[r2SCAN+rVV10] In2Ta3Cl9 (C2/m): theoretical band gap = 1.27 eV
[r2SCAN] ThPtIn (P-62m), (10-10) surface, ending in Th over Pt: outer atoms move out from slab middle (Th) = -0.23 Å
[r2SCAN with HSE06 band edges] monoclinic NdEr3S6 (P21/m), S-site vacancy, site 2e at 0.48 0.25 0.11, in the growth that favours it most (remark: further charges may be stable): formation energy with Fermi level at valence band top (charge +2) = -1.67 eV, formation energy with Fermi level at valence band top (charge +1) = -0.03 eV, formation energy with Fermi level at valence band top (charge 0) = 1.73 eV
[r2SCAN] B20 rhodium silicide (P213), (1 0 0)-oriented surface, RhSi termination above RhSi: surface energy = 1.52 J/m²
[r2SCAN with HSE06 band edges] tetragonal Sr3O(CO4) (I4/mcm), La replacing Sr, site 8h at 0.18 0.68 0, in the growth that favours it most (remark: further charges may be stable): formation energy with Fermi level at valence band top (charge +1) = -2.24 eV
[r2SCAN] Zn0.75Mg0.25SiN2 (Pna21), statistically disordered mixed crystal: mixing energy = -0.7 meV/atom, interaction parameter = -0.015 eV per shared site, density = 4.46 g/cm³, volume above Vegard's law = 0.0 %
[r2SCAN with HSE06 band edges] orthorhombic Ca3InP3 (Pnma), C replacing P, site 4c at 0.05 0.25 0.37 (remark: further charges may be stable): transition level above valence band (0/-1) = 0.08 eV, transition level below conduction band (0/-1) = 1.59 eV
[r2SCAN with HSE06 band edges] tetragonal K3(SeO4)F (I4/mcm), Cl replacing O: unpaired electrons (charge +1) = 0.00, unpaired electrons (charge 0) = 1, unpaired electrons (charge -1) = 0.00
[r2SCAN+rVV10] trigonal Mo2Se3S (P3m1): volume = 20.0 Å³ per atom
[r2SCAN with HSE06 band edges] polar orthorhombic zirconia, C replacing Zr (remark: further charges may be stable): emission width at 300 K (electron capture at charge +1) = 0.68 eV
[r2SCAN] monoclinic Cu2MgIn2S5 (Cm), (3 1 2)-oriented surface, Cu2MgIn2S5 termination above Cu2MgIn2S5, from the bulk band edges: ionization potential = 5.03 eV
[r2SCAN] rhombohedral CaZn3(CO3)4 (R32), (11-23)-oriented surface, a half-occupied layer of O termination above C (out of ZnC2), Ca, a half-occupied layer of O, O, O, a half-occupied layer of Zn, C, 2 O, 2 O (out of 3 O) and ZnC2, from the bulk band edges: electron affinity = 1.79 eV
[HSE06] orthorhombic K2CuNbS4 (Fddd), (0 1 1)-oriented surface, K termination above S, from the bulk band edges: ionization potential = 4.85 eV
[r2SCAN+rVV10] monoclinic Ba2Bi2O2S3 (C2/m), (0 0 1)-oriented surface, a half-occupied layer of S termination above Bi: surface energy = 0.57 J/m²
[r2SCAN+rVV10] rhombohedral SrCaNiSi (R3m): exfoliation energy = 49.7 meV/Å², exfoliation energy = 177 meV/atom, layer states at Fermi level = 0.50 per eV per atom, layer step in vacuum level = 0.29 eV, layer thickness between outermost nuclei = 3.75 Å
[HSE06] alpha-quartz SiO2 (P3221), C on Si's site next to interstitial F (remark: C_Si–F_i(+1) can rearrange into a lower defect; C_Si–F_i can rearrange into a lower defect; F_i(+1) can rearrange into a lower defect; F_i can rearrange into a lower defect): binding energy (positive if they attract) (Fermi level at the valence band's top) = 1.06 eV